single magnesium atom substituted into the iridium lattice 2.2 Å beneath the (111) face by rev-vdW-DF2 → height of Mg relative to the top atomic plane of the clean surface -2.17 Å, Mg displacement from the ideal lattice site 0.01 Å, distance from the magnesium atom to its nearest iridium neighbor 2.69 Å, Bader charge on Mg 1.55 e, Δr_max (host atoms) 0.04 Å
one Mg atom filling a single Sc vacancy 0.2 Å beneath the Al/Sc-terminated (111) facet of Al₃Sc by rev-vdW-DF2 → height of Mg relative to the top atomic plane of the clean surface 0.35 Å, Mg displacement from the ideal lattice site 0.59 Å, distance from the magnesium atom to its nearest aluminum neighbor 2.94 Å, Bader charge on Mg 1.32 e, Δr_max (host atoms) 0.11 Å
single magnesium atom substituted into the aluminum lattice 4.7 Å beneath the (111) face by rev-vdW-DF2 → height of Mg relative to the top atomic plane of the clean surface -4.71 Å, Mg displacement from the ideal lattice site 0.01 Å, distance from the magnesium atom to its nearest aluminum neighbor 2.87 Å, Bader charge on Mg 1.44 e, Δr_max (host atoms) 0.06 Å
Mg_Al in RhAl(110) (Al/Rh-terminated, site depth 4.3 Å) by rev-vdW-DF2 → height of Mg relative to the top atomic plane of the clean surface -4.31 Å, Mg displacement from the ideal lattice site 0.00 Å, distance from the magnesium atom to its nearest rhodium neighbor 2.60 Å, distance from the magnesium atom to its nearest aluminum neighbor 2.97 Å, Bader charge on Mg 1.52 e, Δr_max (host atoms) 0.07 Å